Q: What does rev-vdW-DF2 give for the overall reaction TiCl4(g) + 4 SiH3CH3(g) = TiSi2(s) + 2 SiCl2(g) + 4 H2(g) + 4 CH4(g) (remark: this method missed its lab check, putting depositions too far uphill)?
A: The ΔE_rxn (electronic) is 1.35 eV, the free energy change of the reaction at 200 °C, 1 bar of each gas is -1.35 eV, the free energy change of the reaction at 300 °C, 1 bar of each gas is -1.90 eV and the free energy change of the reaction at 400 °C, 1 bar of each gas is -2.45 eV.

Task: estimate the r2SCAN+rVV10 on rescaled r2SCAN geometries result for the V_Al–O complex in AlCo (Pm-3m, No. 221) (O neighbors: 1 Co + 4 Al, one Co relocated (Co site → Al site), incl. vacancy formation energy, μ(O) from H2O (reactant) and H2 (product), μ(Al) from elemental Al) (remark: not checked against measurements; run without spin, though r2SCAN would give the crystal moments; run without spin, though it lies lower with spin).
Answer: solution energy without ZPE correction 3.89 eV and zero-point-corrected dissolution energy (zero-point term from r²SCAN) 3.66 eV

Task: estimate the ωB97M-V/SMD//B3LYP-D4 result for the fourth transition state in the aqueous cleavage of the Si-N bond of Si(NH2)3-N(CH3)SiH3 (a cluster model of SiCN) by HF with H3O⁺ (3 further explicit waters, etchant at 1 mol/L, its parts already together, associative path; at this point: H transfer).
Answer: WBI(Si–N_leaving) 0.54, IAO atomic charge at the Si centre 1.76 e and q_IAO(leaving N) -0.86 e

Q: What does DD-PBE0 give for amorphous SnO2 (remark: a learned potential made the glass; not checked against measurements)?
A: The optical dielectric constant is 3.86.

Q: What does rev-vdW-DF2//r2SCAN+rVV10 give for the reaction AsH3(g) → AsH2* + H* (dissociative adsorption) at the two atoms of one dimer (bare Si and bare Si) on otherwise bare Ge(001)-2×1 surface with a full top layer of Si atoms (lateral cell area of 2.56 nm²) (remark: not checked against measurements)?
A: The precursor-state adsorption energy before reaction (negative = bound) is -0.78 eV and the product energy referenced to the separated reactants is -2.22 eV.

Task: estimate the rev-vdW-DF2//r2SCAN+rVV10 result for the etch step *HfBr + HBr(g) → *HfBr-Br + H (on 1 O) (HBr splitting its H-Br bond; once the site has reacted with 1 HBr) on m-HfO2(-111), clean surface (A = 1.31 nm² per surface cell) (remark: not checked against measurements; the product isn't quite the equation's; the saddle may be that of another motion).
Answer: reverse reaction barrier with an intermediate as the initial state 0.57 eV

Q: What does optB88-vdW//rev-vdW-DF2 give for MoH2Cp2 adsorbed on Si-terminated tetragonal MoSi2(112) (remark: the same calculation in rev-vdW-DF2 missed its lab check; some starts fell apart, so it may be short-lived)?
A: The adsorbate binding energy (negative = attractive) is -1.41 eV and the ΔEf (vs. Mo(s), CH4(g), H2(g)) is 10.37 eV.

Task: estimate the r2SCAN+rVV10//rev-vdW-DF2 result for the dissociation of adsorbed C2H2 into 2 adsorbed CH on Si-terminated IrSi(011) (lattice parameters b < a < c) (remark: the same calculation in rev-vdW-DF2 missed its lab check; a much lower path may exist).
Answer: transition-state energy relative to the adsorbed reactant 2.37 eV and apparent activation barrier, referenced to the gas-phase reactant -0.23 eV

Q: What does rev-vdW-DF2 give for single Ag atom on freestanding 1H-TaS2 monolayer with one S vacancy in the top S layer (at the highest point of the minimum-energy path through the sheet)?
A: The out-of-plane position relative to the sheet centre plane is -0.05 Å, the q_Bader(Ag) is 0.15 e, the m_Hirshfeld(Ag) is 0.00 μB, the total magnetization is 0 μB, the shortest Ag–S distance d_min is 2.40 Å and the shortest Ag–Ta distance d_min is 2.86 Å.

Q: What does TASK on r2SCAN geometries give for GaN (P63mc) with Cd on 2.08% of the Ga sites (9.2×10²⁰ cm⁻³) (periodic array of neutral dopants, at the undoped r2SCAN lattice, no spin-orbit coupling) (remark: not checked against measurements)?
A: The magnetic moment per dopant atom is 0.66 μB, the local magnetic moment of Cd is 0.03 μB and the local magnetic moment on the neighbors of Cd is 0.25 μB.

Q: What does DFT (r2SCAN) give for Sc-doped antipolar orthorhombic Pbca Hf0.5Zr0.5O2 with 6.25% Sc on the cation sites and 1.56% charge-compensating O vacancies on the O sites (zero pressure, one Hf15Zr15Sc2O63 SQS) (remark: not checked against measurements)?
A: The shortest lattice parameter of the pseudocubic cell is 5.027 Å, the intermediate pseudo-cubic cell parameter is 5.091 Å and the longest pseudocubic lattice parameter is 5.242 Å.

Task: estimate the r2SCAN with semicore states result for an O atom (bonded to 2 Ga and 1 Zn at 1.83 to 2.02 Å) in amorphous InGaZnO4 (defect-free, quenched sample 4) (remark: such values missed their lab check; a learned potential made the glass).
Answer: ¹⁷O NMR quadrupolar coupling parameter C_Q 6.09 MHz

Q: What does rev-vdW-DF2 give for SiH3SiHSiH3* → SiH3SiH* + SiH3* on Si-terminated RhSi(011) (MnP type, lattice parameters b < a < c)?
A: The d(Si–Si) at the saddle point for the bond being cleaved is 3.03 Å, the ν_imag of the transition state (magnitude, slab frozen) is 138 1/cm, the Q_ads^TS (Bader, net) is 0.31 e and the E_ZPE(TS) − E_ZPE(IS) is -0.02 eV.

Q: What does CCSD(T)//ωB97X-D3(BJ) give for the gas-phase EI fragmentation pathway SbBr2 + e⁻ → SbBr + Br⁺ + 2e⁻ (remark: not checked against measurements)?
A: The minimum energy thermochemically required for the reaction at 0 K is 14.25 eV.

Q: What does CCSD(T)//ωB97X-D3(BJ) give for the unimolecular decomposition of NbI2(g) to NbI(g) and I(g) (remark: not checked against measurements; includes a large, rough spin-orbit shift)?
A: The bond cleavage energy at 0 K is 3.60 eV.

Q: What does r2SCAN ΔSCF give for a pair made of a Si substitutional on La and the La vacancy in A-La2O3 (charge -2, atom: O with 1 Si at 1.64 Å and 3 La at 2.55 to 3.21 Å, 1.6 Å from the defect) (remark: such values missed their lab check)?
A: The ΔEB(O 1s) relative to the same site in the perfect lattice is 0.66 eV, the ΔEB(O 1s) relative to the perfect-crystal O site average is 0.79 eV, the initial-state contribution to the O 1s core-level shift relative to the same site in the perfect crystal is 0.00 eV and the core-hole screening component of the oxygen 1s XPS chemical shift vs. the same crystallographic site in the defect-free crystal is 0.66 eV.

Q: What does r2SCAN-D4/SMD//B3LYP-D4 give for Si-C bond breaking by acid hydrolysis (H3O⁺, aqueous) in the Si(CH3)3-CH3 cluster model of a low-dielectric-constant organosilicate (dissociative route in 1 M etchant with 3 extra explicit solvent waters) (remark: this method missed its lab check; probably too high, as the hydronium must stay beside the bond)?
A: The ΔG(separated reactants → reactant complex) at 25 °C is 31.5 kJ mol⁻¹, the Gibbs energy of the first transition state relative to the separated reactants (Si-C breaks and H transfer, 25 °C) is 144.3 kJ/mol, the G(intermediate) − G(separated reactants) at 25 °C (bond cleaved, no new bond in its place) is 128.1 kJ mol⁻¹, the ΔG_TS2 (Si-O bond forming + H transfer, T = 25 °C, relative to the free reactants) is 136.3 kJ mol⁻¹ and the ΔG of the product complex vs. separated reactants (25 °C) is -61.4 kJ mol⁻¹.

Q: What does r2SCAN + Boltzmann transport with a constant relaxation time give for half-Heusler MgPtSb (F-43m, No. 216) (DFT-r2SCAN optimised crystal structure) (remark: this method missed its lab check on Hall coefficients for a constant mean free path)?
A: The low-field Hall coefficient R0 at T = 295 K is 1.78 ×10⁻¹⁰ m³/C.

Q: What does harmonic transition-state theory on optB88-vdW//rev-vdW-DF2 give for the reaction Al(CH3)2* + MoO2Cl2* → Al(CH3)2Cl* + MoO2Cl* on Mo(110) (remark: the same calculation in rev-vdW-DF2 missed its lab check on barriers; only an estimate, as no saddle converged)?
A: The log10 of the forward rate constant in site⁻¹ s⁻¹ at 200 °C and unit coverages is 9.0, the log10 of the forward rate constant in site⁻¹ s⁻¹ at 300 °C and unit coverages is 9.5, the log10 of the forward rate constant in site⁻¹ s⁻¹ at 400 °C and unit coverages is 9.9 and the log10 of the site-normalized backward rate constant in s⁻¹ at unit coverages, 300 °C is 10.3.

Q: What does LAK + Boltzmann transport with a constant mean free path give for LaRh (Cmcm, No. 63) (at the r2SCAN equilibrium geometry, lattice constants ordered a < c < b) (remark: the same calculation in r2SCAN missed its lab check)?
A: The apparent carrier conc. n_Hall at 295 K (from magnitude of avg. RH) is 1.25 ×10²² cm⁻³ and the μH(295 K) per nm of mean free path is 1.71 cm2/V·s.

Task: estimate the ωB97M-V/SMD//B3LYP-D4 result for the fourth intermediate in the aqueous cleavage of the Si-N bond of Si(NH2)3-N(CH3)SiH3 (a cluster model of SiCN) by HF with H3O⁺ (3 further explicit waters, etchant at 1 mol/L, its parts already together, associative path; at this point: adduct).
Answer: WBI(Si–N_leaving) 0.48, IAO atomic charge at the Si centre 1.77 e and q_IAO(leaving N) -0.80 e

Q: What does DFT (r2SCAN) give for Au diffusion along the Σ9 (221)[1-10] STGB in fcc Cu (remark: this method missed its lab check)?
A: The excess energy of Au on a substitutional site over the most favorable Au configuration there is 0.00 eV, the substitutional gold–copper vacancy pair energy relative to the most stable gold state there is 0.20 eV and the energy of the Au interstitial/interstitialcy relative to the lowest-energy Au configuration there is 0.91 eV.

Task: estimate the HSE06 ΔSCF on r2SCAN geometries result for a Ga atom (neighbours O at 1.80, 1.82, 1.83 and 1.84 Å; nearest metal Ga at 3.04 Å) in amorphous In-Ga-Zn oxide (In:Ga:Zn = 1:3:2) (defect-free, quenched sample 1) (remark: not checked against measurements; a learned potential made the glass).
Answer: ΔEB(Ga 2p) with respect to the pristine-film Ga average -0.19 eV

Q: What does PBEsol ΔSCF on r2SCAN+rVV10 geometries give for a surface Rh atom (bonded to 9 Rh, and to Ti of the adsorbate; 0.1 Å above the adsorbate-free surface's top heavy atom) beside the adsorbed product of the step TiCl4 → TiCl3* + Cl* on bare Rh(111) (coverage 1.01 per nm²) (remark: its lab check passed, but had no case like this; the product may have lower forms)?
A: The Rh 3d5/2 core-level binding energy (CLBE, Fermi-level reference, aligned to one measured peak) is 307.06 eV and the ΔEB(Rh 3d5/2) relative to the substrate line is -0.16 eV.

Task: estimate the binary-encounter-Bethe (BEB) theory on Hartree-Fock orbitals with an ωB97M-V threshold result for gaseous Si(CH2tBu)(OMe)3 (name: trimethoxy(neopentyl)silane) (remark: not checked against measurements).
Answer: peak electron-impact total ionization cross section (TICS) 27.9 Å² and electron energy at which the ionization cross section peaks 81 eV

Q: What does transition-state theory on HSE06-D3(BJ)//r2SCAN+rVV10 give for the reaction O-H* + Hf(OtBu)4 → O-Hf(OtBu)3* + tBuOH (Hf(OtBu)4 = tetrakis(tert-butoxo)hafnium) at a full inhibitor layer of acetic acid (bound by AcOH + OH* → C2H3O2* + H2O; 3.4 per nm²) on amorphous SiO2 with 4.1 OH/nm² (cell footprint 1.45 nm², gas pressure set to 10 Pa) (remark: not checked against measurements; an unconfirmed saddle; one patch of a glass that a learned potential made; the slab has a lower form; with estimated vibrations)?
A: The activation energy for reaction out of the adsorbed state from the Arrhenius equation at 250 °C is 0.97 eV, the log k (base 10, k in s⁻¹) for the surface reaction from the adsorbed state at 250 °C is 3.7 and the log10 of the reactive uptake coefficient at 250 °C is -8.2.

Q: What does PBE0-D3(BJ)//ωB97X-D3(BJ) give for the gas-phase ion-pair formation e⁻ + Ru(NMe2) → Ru⁺ + NMe2⁻ + e⁻ (remark: not checked against measurements; an atom's spin-orbit lowering may be too small)?
A: The minimum energy thermochemically required for the reaction at 0 K is 9.10 eV.

Task: estimate the scalar-relativistic CCSD(T) result for an isolated neutral I–Re atom pair (lowest-energy spin-unrestricted solution found) (remark: less sure, as one determinant describes the pair poorly; unlike r2SCAN's).
Answer: N↑ − N↓ at 2.4 Å separation 4

Task: estimate the HSE06-D3(BJ)//r2SCAN+rVV10 result for the reaction N-H* + HfCp(NMe2)3 → N-Hf(C5H5)(NMe2)2* + HNMe2 (HfCp(NMe2)3 = (cyclopentadienyl)tris(dimethylamido)hafnium) at a full inhibitor layer of CF3COOH (bound by CF3COOH + NH2* → C2O2F3* + NH3; 3.4 per nm²), less one molecule per cell, on amorphous Si3N4 with 4.3 NH2 and 4.3 NH per nm² (1.16 nm² cell) (remark: not checked against measurements; an unconfirmed saddle; its edge-sharing tetrahedra may be unusually reactive; one patch of a glass that a learned potential made; the slab has a lower form).
Answer: transition-state energy referenced to the reactants at infinite separation 0.68 eV, energy barrier with respect to the adsorbed state 1.62 eV and ΔETS, inhibited minus uninhibited surface, each at its best site 1.28 eV

Task: estimate the r2SCAN-D4/SMD//B3LYP-D4 result for Si–N bond cleavage by HF together with H3O⁺ in the silicon nitride cluster model Si(OH)3-N(SiH3)2 in aqueous solution (associative route in 1 M pre-associated etchant with 3 extra explicit solvent waters) (remark: this method missed its lab check; the change with temperature is unreliable; ωB97M-V's Si-N barriers are far below those from measured etch rates).
Answer: log10 of the per-bond transition state theory rate in s⁻¹ at 80 °C with 1 M preformed etchant complex 2.9

Task: estimate the ωB97M-V/SMD//B3LYP-D4 result for the first transition state in the aqueous cleavage of the Ti-N bond of Ti(NH2)3-NHTi(NH2)3 (a cluster model of a nitrogen-rich nitride of Ti) by HF with H3O⁺ (3 further explicit waters, etchant at 1 mol/L, its parts already together, a path on which the metal first binds the new group; at this point: Ti-F forms).
Answer: WBI(Ti–N_leaving) 0.52, IAO atomic charge at the Ti centre 1.42 e, q_IAO(leaving N) -0.94 e and Wiberg bond index (WBI) for the incipient Ti–F bond 0.04

Q: What does r2SCAN on HSE06 geometries give for Pt on Si's site next to interstitial C in diamond cubic Si (Fd-3m) (charge -1, spin 1/2, about Cs symmetry, nucleus: Si with 4 Si at 2.34 to 2.36 Å, 5.27 Å from the atom with the most spin, mean of 2 alike)?
A: The Voronoi spin population of the atom is 0.014 electrons.